Computed values

hydroxylated wurtzite ZnO(10-10), with 3.0 terminal OH, 3.0 bridging OH and 3.0 H$_2$O per nm² of surface, Si atom (in C3H9Si; bonded to 3 C, and to O of the surface) of the adsorbed product of the step O-H* + SiMe3(NMe2) → O-SiMe3* + HNMe2, adsorption density 0.75 nm⁻² by PBEsol ΔSCF on r2SCAN+rVV10 geometries (remark: not checked against measurements; the product may have lower forms) => Si 2p3/2 XPS chemical shift vs. Si bonded to N and 3 C in gas-phase DMATMS -0.90 eV
Ru(0001) with 1 ML of H in fcc sites, Si atom (bonded to 2 H and 2 N, and to 3 Ru of the surface) of intact adsorbed SiH2(NEt2)2, adsorption density 0.63 nm⁻² by PBEsol ΔSCF on r2SCAN+rVV10 geometries (remark: not checked against measurements; at best metastable, as a reacted form is lower) => core-level Si 2p3/2 binding-energy shift (relative to Si bonded to 2 H and 2 N in gaseous SiH2(NEt2)2, after adding the adsorbate-free surface's work function) -0.43 eV
bare β-Si3N4(0001), Si atom (in H2ISi; bonded to 2 H and I, and to N of the surface) of reacted SiH2I2 (split into H2ISi (on N and Si) and I (on Si)), coverage 0.67 per nm² by PBEsol ΔSCF on r2SCAN+rVV10 geometries (remark: not checked against measurements; the surface is metastable, as it has a lower form; other products may be lower) => chemical shift of the silicon 2p3/2 binding energy relative to Si with 2 H and 2 I neighbours in SiH$_2$I$_2$ vapour -0.79 eV
bare monoclinic ZrO2(-111), Si atom (bonded to 4 F, and to O of the surface) of intact adsorbed SiF4, coverage 0.75 per nm² by r2SCAN ΔSCF on r2SCAN+rVV10 geometries (remark: not checked against measurements; at best metastable, as a reacted form is lower) => ΔE$_B$(Si 2p3/2) relative to Si bound to 4 F in SiF$_4$(g) -3.19 eV, ΔBE_initial(Si 2p3/2) vs. Si bonded to 4 F in SiF$_4$(g) -1.09 eV, Si 2p3/2 core-level shift minus its initial-state part, relative to Si bonded to 4 F in gas-phase SiF$_4$ -2.10 eV
hydroxylated anatase TiO$_2$(001) at a terminal OH coverage of 4.7 nm⁻², Si atom (in Cl5Si2; bonded to 2 Cl and Si, and to O of the surface) of the adsorbed product of the step O-H* + Si2Cl6 → O-Si(SiCl3)Cl2* + HCl (SiCl3 = trichlorosilyl), adsorption density 0.78 nm⁻² by PBEsol ΔSCF on r2SCAN+rVV10 geometries (remark: not checked against measurements; the real surface's full reconstruction is left out; the product may have lower forms) => Si 2p3/2 core-electron binding energy shift (ΔCEBE) relative to Si bound to 3 Cl and Si in an isolated Si$_2$Cl$_6$ molecule -1.46 eV
clean Cu(100) surface, Si atom (in H8NSi3; bonded to 3 H and N) of reacted trisilylamine (split into H8NSi3 (on Cu) and H (on Cu)), adsorption density 0.99 nm⁻² by RPBE ΔSCF on r2SCAN+rVV10 geometries (remark: not checked against measurements; other products may be lower) => Si 2p3/2 CLS (reference: Si bonded to 3 H and N in SiH$_3$(NSi$_2$H$_6$) gas, WF of the adsorbate-free surface added) -1.65 eV
gaseous trisilylamine (SiH3(NSi2H6)), Si atom (bonded to 3 H and N; one of 3 alike), isolated molecule by all-electron r2SCAN ΔSCF on r2SCAN+rVV10 geometries => ΔE$_B$(Si 2p3/2) relative to Si bound to 4 H in SiH$_4$(g) -0.02 eV
bare Ir(111), Si atom (bonded to 2 H and 2 N) of intact adsorbed SiH2(NEt2)2, coverage 0.63 per nm² by r2SCAN ΔSCF on r2SCAN+rVV10 geometries (remark: not checked against measurements; at best metastable, as a reacted form is lower; a charge-transfer final state, so the main line may lie higher) => core-level Si 2p3/2 binding-energy shift (relative to Si bonded to 2 H and 2 N in gaseous SiH2(NEt2)2, after adding the adsorbate-free surface's work function) 0.22 eV, final-state (screening) part of the Si 2p3/2 shift (relative to Si bonded to 2 H and 2 N in gaseous SiH2(NEt2)2, after adding the adsorbate-free surface's work function) -1.71 eV
clean α-Al$_2$O$_3$(0001) surface, Si atom (in Cl2Si; bonded to 2 Cl, and to 3 O of the surface) of the adsorbed product of the step SiCl3* → SiCl2* + Cl* (earlier: Si2Cl6 dissociates at its bond to SiCl3; SiCl3 = trichlorosilyl), adsorption density 0.73 nm⁻² by PBEsol ΔSCF on r2SCAN+rVV10 geometries (remark: not checked against measurements; the product may have lower forms; less sure, as electrons probably drifted into a level that the hole pulls down) => Si 2p3/2 core-electron binding energy shift (ΔCEBE) relative to Si bound to 3 Cl and Si in an isolated Si$_2$Cl$_6$ molecule -0.44 eV
clean Mo(110) surface, Si atom (in C8H21N2Si; bonded to H and 2 N, and to 4 Mo of the surface) of reacted SiH2(NHtBu)2 (split into C8H21N2Si (on Mo) and H (on Mo)), adsorption density 0.65 nm⁻² by PBEsol ΔSCF on r2SCAN+rVV10 geometries (remark: not checked against measurements; other products may be lower) => core-level Si 2p3/2 binding-energy shift (relative to Si bonded to 2 H and 2 N in gaseous SiH2(NHtBu)2, after adding the adsorbate-free surface's work function) -1.23 eV
clean C54 TiSi$_2$(001) surface, Si atom (bonded to 4 O, and to Si of the surface) of intact adsorbed Si(OEt)4, adsorption density 0.64 nm⁻² by RPBE ΔSCF on r2SCAN+rVV10 geometries (remark: not checked against measurements; the thin slab distorts; the surface is metastable, as it has a lower form) => core-level Si 2p3/2 binding-energy shift (relative to Si bonded to 4 O in gaseous Si(OEt)4, after adding the adsorbate-free surface's work function) -2.09 eV
bare m-HfO$_2$(001) surface, Si atom (in H7NSi3; bonded to 2 H and N, and to O of the surface; one of 2 alike) of reacted trisilylamine (split into H8NSi3 (on Hf and O) and H (on Hf)), adsorption density 0.95 nm⁻² by PBEsol ΔSCF on r2SCAN+rVV10 geometries (remark: not checked against measurements; the surface is metastable, as it has a lower form; other products may be lower) => Si 2p3/2 core-level shift (CLS) referenced to Si coordinated by 3 H and N in gas-phase SiH$_3$(NSi$_2$H$_6$) -0.27 eV
bare TiN(100) surface, Si atom (bonded to 3 H and Cl, and to N of the surface) of intact adsorbed SiH3Cl, adsorption density 0.86 nm⁻² by RPBE ΔSCF on r2SCAN+rVV10 geometries (remark: not checked against measurements; at best metastable, as a reacted form is lower) => Si 2p3/2 CLS (reference: Si bonded to 3 H and Cl in SiH$_3$Cl gas, WF of the adsorbate-free surface added) -3.41 eV
H–Si(111) (one Si–H bond per top-layer atom), Si atom (in SiH3; bonded to 3 H, and to Si of the surface) of reacted SiH2 (turned into SiH3 (with H from the slab, on Si)), adsorption density 0.87 nm⁻² by HSE06 ΔSCF on r2SCAN+rVV10 geometries (remark: not checked against measurements; other products may be lower) => ΔE$_B$(Si 2p3/2) relative to Si bound to 2 H in SiH$_2$(g) -3.47 eV
bare (010) surface of NiSi (space group Pnma, b < a and b < c), Si atom (bonded to 2 H, and to 2 Ni and Si of the surface) of intact adsorbed SiH2, adsorption density 0.89 nm⁻² by r2SCAN ΔSCF on r2SCAN+rVV10 geometries (remark: not checked against measurements; the thin slab distorts; the surface is metastable, as it has a lower form; at best metastable, as a reacted form is lower; a bond of the surface opens) => XPS chemical shift of Si 2p3/2 vs. Si bonded to 2 H in SiH$_2$(g) (adsorbate-free surface work function added) -4.28 eV, initial-state Si 2p3/2 binding energy shift (vs. Si bound to 2 H in gaseous SiH$_2$, work function of the adsorbate-free surface added) -0.09 eV, final-state (FS) term of the Si 2p3/2 CLS (ref. Si bound to 2 H in SiH$_2$ gas, adsorbate-free surface WF added) -4.19 eV
AlN(0001), with three F for every four top Al atoms, Si atom (in C3H9Si; bonded to 3 C, and to F of the surface) of reacted SiMe3Cl (split into C3H9Si (on F) and Cl (on Al)), coverage 1.00 per nm² by r2SCAN ΔSCF on r2SCAN+rVV10 geometries (remark: not checked against measurements; the slab has an unscreened polarization field; other products may be lower) => Si 2p3/2 core-level shift with respect to Si bound to 3 C and Cl in gaseous trimethylchlorosilane 0.23 eV, initial-state Si 2p3/2 binding energy shift vs. Si bonded to 3 C and Cl in gas-phase SiMe3Cl 0.84 eV, ΔE$_{FS}$(Si 2p3/2) relative to Si bonded to 3 C and Cl in gaseous SiMe3Cl -0.61 eV
clean Ti(0001) surface, Si atom (in C6H12NSi2; bonded to N and 3 C; one of 2 alike) of reacted SiMe3(NHSiMe3) (split into C6H12NSi2 (on Ti) and 7 × H (on Ti)), adsorption density 0.84 nm⁻² by RPBE ΔSCF on r2SCAN+rVV10 geometries (remark: not checked against measurements; other products may be lower) => core-level Si 2p3/2 binding-energy shift (relative to Si bonded to N and 3 C in gaseous SiMe3(NHSiMe3), after adding the adsorbate-free surface's work function) -0.90 eV
buckled-dimer Si$_{0.5}$Ge$_{0.5}$(100)p(2×2) surface without adsorbates, Si atom (bonded to 2 N and 2 C) of intact adsorbed SiMe2(NMe2)2, adsorption density 0.82 nm⁻² by PBEsol ΔSCF on r2SCAN+rVV10 geometries (remark: not checked against measurements; one random arrangement of the alloy; at best metastable, as a reacted form is lower) => ΔBE(Si 2p3/2) relative to Si bound to 2 N and 2 C in BDMADMS vapor 0.73 eV
gaseous trisilane (Si3H8), Si atom (bonded to 2 H and 2 Si), isolated molecule by all-electron r2SCAN ΔSCF on r2SCAN+rVV10 geometries => ΔE$_B$(Si 2p3/2) relative to Si bound to 4 H in SiH$_4$(g) -0.91 eV
bare GaAs(110) surface, Si atom (bonded to N and 3 C; one of 2 alike) of intact adsorbed SiMe3(NHSiMe3), adsorption density 0.74 nm⁻² by HSE06 ΔSCF on r2SCAN+rVV10 geometries (remark: not checked against measurements) => Si 2p3/2 CLS vs. Si bonded to N and 3 C in gas-phase SiMe3(NHSiMe3) 0.28 eV
bare diamond(100), with symmetric dimers (2×1), Si atom (in C2H6ClSi; bonded to 2 C and Cl, and to C of the surface) of reacted SiMe3Cl (split into C2H6ClSi (on C) and CH3 (on C)), coverage 0.99 per nm² by PBEsol ΔSCF on r2SCAN+rVV10 geometries (remark: not checked against measurements; other products may be lower) => Si 2p3/2 core-level shift with respect to Si bound to 3 C and Cl in gaseous trimethylchlorosilane -0.26 eV
bare Rh(111), Si atom (bonded to O and 3 C) of intact adsorbed SiMe3(OH), coverage 1.01 per nm² by RPBE ΔSCF on r2SCAN+rVV10 geometries (remark: not checked against measurements; the hole is probably overscreened in this small cell) => core-level Si 2p3/2 binding-energy shift (relative to Si bonded to O and 3 C in gaseous SiMe3(OH), after adding the adsorbate-free surface's work function) -0.35 eV
α-cristobalite SiO2(101) with 4.9 single silanols per nm², Si atom (in C4H11O2Si; bonded to H and 2 O, and to O of the surface) of the adsorbed product of the step O-Si(OEt)3* → O-SiH(OEt)2* + MeCH=O (earlier: Si(OEt)4 binds at O-H and loses OEt as EtOH), coverage 0.61 per nm² by r2SCAN ΔSCF on r2SCAN+rVV10 geometries (remark: not checked against measurements; the product may have lower forms) => core-level Si 2p3/2 binding-energy shift (relative to Si bonded to 4 O in gaseous Si(OEt)4) 0.73 eV, initial-state part of the Si 2p3/2 shift (relative to Si bonded to 4 O in gaseous Si(OEt)4) 1.28 eV, final-state (screening) part of the Si 2p3/2 shift (relative to Si bonded to 4 O in gaseous Si(OEt)4) -0.55 eV
bare MgO(100), Si atom (bonded to 2 H and 2 N, and to O of the surface) of intact adsorbed SiH2(NEt2)2, coverage 0.57 per nm² by r2SCAN ΔSCF on r2SCAN+rVV10 geometries (remark: not checked against measurements) => Si 2p3/2 chemical shift relative to Si bonded to 2 H and 2 N in gaseous bis(diethylamino)silane -0.81 eV, initial-state part of the Si 2p3/2 shift (relative to Si bonded to 2 H and 2 N in gaseous SiH2(NEt2)2) 0.32 eV, final-state (screening) part of the Si 2p3/2 shift (relative to Si bonded to 2 H and 2 N in gaseous SiH2(NEt2)2) -1.13 eV